Calculated properties

| crystal | symmetry | system | method | remark | result |
|---|---|---|---|---|---|
| In-Ga-Zn oxide (amorphous, 2:1:3 metal atomic ratio) | - | O atom (bonded to 1 In and 3 Zn; 3.67 Å from the defect) at interstitial H (charge -1; as H on metal; nearest metals In at 1.8 Å, Ga at 1.9 Å, Zn at 2.5 Å, Zn at 3.2 Å and In at 3.3 Å) | DFT (r2SCAN) | not checked against measurements; a learned potential made the glass; usually not the lowest form at this charge; includes a lasting rearrangement of the glass; without the cell's charged background, about 0.2 eV higher per unit of positive charge; with the core hole its sign may differ | ΔE<sub>B</sub>(O 1s, initial state) with respect to the pristine-film O average 0.52 eV; initial-state O 1s core-level binding energy shift relative to the same atom in the defect-free structure -0.01 eV |
| ordered Mg<sub>0.25</sub>Zn<sub>0.75</sub>Se | P-43m | substitutional Hf on the Zn site (Hf<sub>Zn</sub>), ordered phase of the alloy | DD-RSH-CAM | - | zero-phonon energy for hole capture at a centre of charge +1 2.18 eV; E<sub>rel</sub> (h⁺ capture at q = +1) 0.38 eV; ⟨ħω⟩ (h⁺ capture, initial q = +1) 27 meV; lower bound on the Huang–Rhys factor S for hole capture in charge state +1 14.1; classical energy barrier for hole capture by multiphonon emission at charge +1 2.09 eV; PL band maximum ħω_max for radiative capture of a VBM hole in charge state +1 1.79 eV |
| YSi (yttrium monosilicide) | Cmcm | defect pair of a missing Y atom and a N interstitial defect (V<sub>Y</sub>–N<sub>i</sub>), in a hole beside the vacant site | DFT (r2SCAN) | probably only metastable against splitting into two defects | relaxation volume in a 192-site supercell -1.3 Å3; separation between the defect atom and its nearest Si neighbour 1.91 Å; distance from the N defect atom to the center of the vacant site 2.21 Å; Bader charge on the N point-defect atom -2.09 e |
| ordered Ga<sub>0.125</sub>Al<sub>0.875</sub>N | Cm | substitutional Sr on the Ga site (Sr<sub>Ga</sub>), ordered phase of the alloy | hybrid DFT (HSE06) | a charge may not be stable; a lower state may be missing; a further charge may be stable; not checked against measurements | highest stable charge state 2 e |
| adlayer of RuCp on Al/Ru-terminated RuAl(110) | - | simulation cell of 1.01 nm² in the surface plane | rev-vdW-DF2 | a forced packing, past saturation | Φ at 4.9 adsorbates per nm² 4.15 eV; q<sub>Bader</sub> per adsorbate (average, 4.9 nm⁻²) -0.49 e |
| bare m-ZrO<sub>2</sub>(-111) surface | - | ordered monolayer of the thiol C7H8S (R-SH → RS* + H*, R = benzyl, H* on a surface anion), surface density 2.25 molecules per nm², 1 in each cell | BEEF-vdW on rev-vdW-DF2 geometries | this kind of calculation missed its lab check; such changes were mostly too negative | coating-induced vacuum level shift without band bending -0.41 eV |
| otherwise H-terminated Ge(001)-(2×1) | - | reaction Si3H8(g) → SiH(SiH3)2* + H* (dissociative adsorption; SiH(SiH3)2 goes to the Ge atom and H to the Sn atom) at the two atoms of one dimer (bare Ge and bare Sn), 2.56 nm² slab cell | r2SCAN+rVV10 | - | ZPE(TS) − ZPE(adsorbed state) -0.05 eV; ZPE contribution to the saddle-point energy relative to the separated reactants -0.04 eV; zero-point vibrational contribution to ΔE<sub>ads</sub> in the pre-reaction state 0.01 eV; zero-point energy correction to the reaction energy from the separated reactants to the product 0.02 eV |
| theta-aluminum oxide | - | missing Al atom (V<sub>Al</sub>), on Al bonded to 4 O at 1.77 Å on average, magnetization 2 μB per cell at charge +1 and 3 μB per cell at charge 0 | hybrid DFT (HSE06) | the spin is unsure; the carrier changes its orbital on the way; one vibration describes it poorly; from an extrapolated curve; such barriers missed their lab check, and real ones can be far lower | electron capture barrier E<sub>b</sub> (classical, CCD, initial charge state q = +1) 0.06 eV; ΔE<sub>b</sub> for hole capture, q = 0 (classical, from potential energy curves along the configuration coordinate) 1.88 eV |
| fourth transition state in the aqueous cleavage of the Si-N bond of Si(NH2)2(OH)-NHSiH3 (a cluster model of silicon nitride) by acid hydrolysis with H3O⁺ | - | 1 further explicit water, etchant at 1 mol/L, associative path; at this point: Si-N breaks | B3LYP-D4/C-PCM | - | Si–N_LG distance (LG: leaving group) 2.859 Å; abs(ν<sub>imag</sub>) 86 cm-1 |
| the reaction cyclo[CH(SiCl3)CHCHCHCH]* → cyclo[CH(SiCl2)CHCHCHCH]* + Cl* on Si-terminated Mo5Si3(110) | - | - | rev-vdW-DF2 | this method missed its lab check | reaction barrier measured from the adsorbed reactant 0.99 eV; transition-state energy relative to the gas-phase reactant -0.71 eV |
| SiO<sub>2</sub>(101) (α-cristobalite, 4.9 single silanols/nm²) | - | those unreacted O-H bonds that were held in place (5 per cell) around the step O-Hf(OMe)3* → O-HfH(OMe)2* + H2C=O (earlier: Hf(OMe)4 monomer binds at O-H and loses OMe as MeOH), lateral cell size 1.6 nm² | finite-field PBEsol | not checked against measurements; another conformer than in r2SCAN+rVV10; the product may have lower forms; each bond is taken as a local mode | combined infrared band strength of their stretches following the step, for polarisation normal to the surface 252 km/mol |
| rutile GeO<sub>2</sub> (P42/mnm) with Ta/(Ta+Ge) = 2.08% (7.5×10²⁰ cm⁻³) | - | periodically repeated neutral dopants, lattice constants fixed at the undoped r2SCAN values, no SOC | DFT (r2SCAN) | not checked against measurements; dopant states pin the Fermi level, so the carrier count is an estimate | Fermi level position with respect to the conduction band edge (E<sub>F</sub> − E<sub>c</sub>) 0.414 eV |
| cubic ZnS (F-43m) with a 6.25% In fraction on the Zn sublattice (1.6×10²¹ cm⁻³) | - | periodically repeated neutral dopants, lattice constants fixed at the undoped r2SCAN values, no SOC | LAK on r2SCAN geometries | not checked against measurements | mean energy of the minority-spin In s level in the conduction band (above the valence band edge) 3.50 eV; bottom of the minority-spin In s level in the conduction band (above the valence band edge) 3.08 eV; top of the minority-spin In s level in the conduction band (above the valence band edge) 3.57 eV; filling of the minority-spin In s level in the conduction band 0.0 %; share on In of the minority-spin In s level in the conduction band 45 % |
| ordered Ga<sub>0.25</sub>Al<sub>0.75</sub>P | P-43m | substitutional Cd on the Ga site (Cd<sub>Ga</sub>), ordered alloy, chemical potentials referenced to the elemental phases | rev-vdW-DF2 with HSE06 band edges | not checked against measurements | defect formation energy at mid-gap 1.20 eV; most stable charge state with the Fermi level at midgap -1 e |
| interstitial O near the interface of amorphous Al2O3 on amorphous SiO2 | - | 5.5 Å into the amorphous Al2O3 from interface 2, bonded to 1 O at charge +2, bonded to 2 Al at charge -2, Fermi level at the VBM of amorphous Al2O3, against O2 molecules | hybrid DFT (HSE06) | one site in one model; the defect moves or rebonds away from this site; not converged with the cell's size; its depth differs with its charge; not checked against measurements | E<sub>form</sub>(q = -2) 5.00 eV |
| Cu (copper) | Fm-3m | ordered Li-for-Cu substitution (1 per 16 Cu sites), Cu<sub>15</sub>Li, no net charge, symmetry Im-3m, stretched along [110], other stresses zero | DFT (r2SCAN) | - | ε<sub>trans</sub> (⊥ load, ⊥ [001]) at ε<sub>axial</sub> = +1% 0.2 %; ε<sub>trans</sub> (⊥ load, ⊥ [001]) at ε<sub>axial</sub> = +2.5% 0.4 %; ε<sub>trans</sub> (⊥ load, ⊥ [001]) at ε<sub>axial</sub> = +5% 1.0 %; ε<sub>trans</sub> (⊥ load, ⊥ [001]) at ε<sub>axial</sub> = +6.2% 1.3 %; ε<sub>trans</sub> (⊥ load, ⊥ [001]) at ε<sub>axial</sub> = +7.5% 1.7 %; ε<sub>trans</sub> (⊥ load, ⊥ [001]) at ε<sub>axial</sub> = +8.1% 2.0 % |
| O hopping along the coincidence-site interface of Rh(111) with Si-terminated cubic 3C-SiC(111) | - | domain-matched at 4:3 surface unit cells, 30° twist, SiC carrying strains of 0.7% and 0.7% | DFT (PBEsol) | the same calculation in r2SCAN missed its lab check; an idealized interface | E<sub>seg</sub> relative to the most stable bulk Rh site (negative = bound) -1.74 eV |
| wurtzite zinc(II) oxide | - | defect pair of a Li interstitial defect and substitutional Cu on the Zn site (Li<sub>i</sub>–Cu<sub>Zn</sub>), charge +1, spin 1/2, about C1 symmetry, nucleus: O with 1 Cu at 1.96 Å and 3 Zn at 2.00 to 2.02 Å, 1.96 Å from the atom with the most spin | PBEsol on HSE06 geometries | - | a<sub>iso</sub>(¹⁷O) -29.0 MHz; axial component of the ¹⁷O hyperfine tensor, (A∥ − A<sub>iso</sub>)/2 -18.4 MHz; ¹⁷O quadrupole coupling constant -2.45 MHz; site spin magnetisation (Voronoi-cell integration) 0.112 electrons |
| the reaction Ni(CO)4* → Ni(CO)3* + CO* on Al/Ni-terminated NiAl(110) precovered with 5.3 CH3 per nm² | - | 0.94 nm² cell | RPBE//rev-vdW-DF2 | the reactant is unbound in this method, so this means little | reaction barrier measured from the adsorbed reactant 0.29 eV |
| amorphous Ga-Zn-O with Ga:Zn = 1:5 | - | O atom (bonded to 1 Ga and 3 Zn; 2.94 Å from the defect) at interstitial H (charge -1; as a hydroxyl; nearest metals Zn at 2.5 Å, Zn at 2.6 Å, Zn at 2.7 Å, Zn at 2.8 Å and Zn at 2.9 Å) | DFT (r2SCAN) | not checked against measurements; a learned potential made the glass; metals trap two of the electrons, and in HSE06 such forms are almost never as stable as charge +1; includes a lasting rearrangement of the glass; without the cell's charged background, about 0.2 eV higher per unit of positive charge; with the core hole its sign may differ | ΔE<sub>B</sub>(O 1s, initial state) with respect to the pristine-film O average 0.16 eV; initial-state O 1s core-level binding energy shift relative to the same atom in the defect-free structure 0.33 eV |
| stack of 6 WSe<sub>2</sub> monolayers in AbA BcB CaC BcB AbA BcB order | - | site order: bottom to top, uppercase = anion | HSE06 on r2SCAN+rVV10 geometries | not checked against measurements | layer 6 character of the valence-band maximum (bottom layer = 1) 1 %; conduction band edge E<sub>c</sub> at 0.56 of the Γ–K distance from the zone center, relative to the vacuum level on the upper side -3.608 eV; wavefunction weight on layer 1 from the bottom at the conduction band edge E<sub>c</sub> 5 %; wavefunction weight on layer 2 from the bottom at the conduction band edge E<sub>c</sub> 12 %; wavefunction weight on layer 3 from the bottom at the conduction band edge E<sub>c</sub> 17 %; wavefunction weight on layer 4 from the bottom at the conduction band edge E<sub>c</sub> 27 % |
| Ga vacancy near the interface between Al<sub>2</sub>O<sub>3</sub> and As-terminated In<sub>0.5</sub>Ga<sub>0.5</sub>As(001) | - | In<sub>0.5</sub>Ga<sub>0.5</sub>As side of interface 2, 8.4 Å in, lower (001) face of In<sub>0.5</sub>Ga<sub>0.5</sub>As with As termination against Al<sub>2</sub>O<sub>3</sub>, 4 As first neighbours | hybrid DFT (HSE06) | one site in one model; one charge is only metastable; the defect moves or rebonds away from this site; this method missed its lab check | 0/-1 CTL relative to the In<sub>0.5</sub>Ga<sub>0.5</sub>As VBM 0.66 eV; depth of the (0/-1) level below the In<sub>0.5</sub>Ga<sub>0.5</sub>As conduction band minimum -0.14 eV; E<sub>t</sub> − E<sub>v</sub> (0/-1), a-Al<sub>2</sub>O<sub>3</sub> 4.25 eV; (0/-1) charge transition level below the CBM of amorphous Al<sub>2</sub>O<sub>3</sub> 1.19 eV |
| Au(100) surface carrying 17.8 adsorbed sulfur atoms per nm², with no termination before adsorption | - | reaction S(g) → S(surface), lateral cell area of 1.34 nm² | RPBE//r2SCAN+rVV10 | r2SCAN+rVV10 missed its lab check; a rebuilt layer, which a real surface needn't reach | mean reaction energy between zero coverage and this coverage -2.93 eV |
| RuSi (ruthenium monosilicide) | Pm-3m | substitutional Sn on the Si site (Sn<sub>Si</sub>) | optB86b-vdW on r2SCAN geometries | not checked against measurements | dissolution energy of Sn with elemental bulk Sn and Si as reference states 2.18 eV |